compound, symmetry, system, method, remark, result
Cd12Ta, Im-3, -, MACE-MPA-0 (machine-learned potential), -, ΔH_f 0.13 eV atom⁻¹
BiCoO3, Pm-3m, -, SCAN, -, volume 10.6 Å³/atom
TiRuSi, P-62m, -, mBEEF, -, mean density of states in a window of roughly ±0.2 eV centred on E_F 0.545 states/eV per atom
CuPN2, I-42d, +2.4% biaxial strain in the (001) plane, DFT (LDA), -, "median ħω of optical transitions 7.482 eV; strain energy 9.565 meV per atom; average in-plane normal stress (+ tensile, − compressive) 6.871 GPa"
ordered Mg0.2Hg0.8Se0.4Te0.6, I-4m2, -, DFT-PBEsol, "doubtful: differences from other cells or methods may come from unequal k-meshes, smearings or other settings", modulus of rigidity (Hill average) 12.88 GPa; VRH-averaged elastic modulus E 35.17 GPa; second-order elastic constant C44 17.47 GPa
PtPdB, Cm, -, PET-MAD-S 1.6 (machine-learned potential), -, ΔH_f -0.30 eV atom⁻¹
Cs3Rb2CuBiSb, R3m, at 2 GPa, BEEF-vdW, -, volume 41.0 Å³/atom
BaSn3S4, Cmmm, on the lattice of BaPb3S4, HSEsol, -, theoretical minimum direct energy gap 0.530 eV
VCsCl6, F-43m, -, DFT-r2SCAN, -, ΔH_f -1.51 eV atom⁻¹
Pb3SnTe4, Cmmm, -, DFT-r2SCAN, -, modulus of rigidity (Hill average) 27.26 GPa; VRH-averaged elastic modulus E 67.35 GPa; Poisson's ratio from the Hill-averaged bulk and shear moduli 0.235; longitudinal wave velocity of the polycrystalline aggregate 3.225 km s⁻¹; shear sound speed (polycrystalline) 1.897 km s⁻¹
MgCdZnSe3, P63mc, at 6 GPa, DFT-PBEsol, -, θ_D from elastic constants 180.5 K
Mo3NbS4Se4, P-6m2, -, PET-MAD-S 1.6 (machine-learned potential), doubtful: it includes the strain energy of another functional's geometry, ΔH_f -0.90 eV atom⁻¹
CuCo6Ta, P4/mmm, -, PBEsol+DMFT, -, long-time d-shell moment in the paramagnet (maximum over sites) 0.933 Bohr magnetons; largest unscreened (instantaneous) d-shell local moment 1.634 Bohr magnetons; quasiparticle mass enhancement factor m*/m_b 2.082
Rh4Co, I4/m, -, DFT-PBEsol, -, shear sound speed (polycrystalline) 3.586 km s⁻¹; θ_D from elastic constants 505.2 K
InCa2, P-62m, -, WC, -, theoretical bandgap 0.00 eV
Mn3TaSc2, P4/mmm, -, DFT-PBEsol, -, D_calc 8.003 g cm⁻³; mean nearest-neighbour distance 2.671 Å; unit-cell parameter a 3.071 Å; cell parameter along the c axis 9.588 Å; mean distance d_avg of the 14 nearest atoms from the Sc site 2.912 Å